Computed values

When an In atom (bonded to 6 O at 2.14 to 2.27 Å) in amorphous mixed oxide of indium, gallium and zinc in the atomic proportions 2:1:1 (quenched sample no. 6, free of defects) is calculated with r²SCAN with semicore states (remark: such values missed their lab check, which had only other elements; a learned potential made the glass), the ¹¹⁵In nuclear quadrupole coupling constant (C_Q) is 121 MHz.

We ran PBEsol + Landauer transport on the (1 1 -2 10)[1-100] symmetric tilt grain boundary in hcp Ru (remark: the same calculation in r2SCAN missed its lab check) and found that its RA product is 0.750 fΩ m², its average electron reflection coefficient is 56.5 % and its Landauer conductance divided by cross-sectional area is 0.7532 ×10¹⁵ S/m².

When the reaction BCl* → B* + Cl* on Rh(211) is calculated with rev-vdW-DF2 (remark: not checked against measurements), the ΔE_rxn (species adsorbed separately) is -0.57 eV.

We ran r²SCAN+rVV10 on a C atom (in C3NiO3; bonded to O and Ni) of reacted Ni(CO)4 (split into C3NiO3 (on Al and Ni) and CO (on Ni)) on clean NiAl(110) (adsorbed at a surface density of 1.08 × 10¹⁴ per cm²) (remark: other products may be lower) and found that its length of the C–O bond is 1.14 Å, its length of the C–Ni bond is 1.77 Å and its z coordinate relative to the highest non-hydrogen atom of the slab without adsorbate is 3.4 Å.